Calculations on K2BaTa2O7 [I4/mmm] with MACE-MPA-0 (machine-learned potential) (remark: without LO-TO splitting) yield a highest phonon wavenumber at q = 0 (without LO–TO splitting) of 800 cm-1.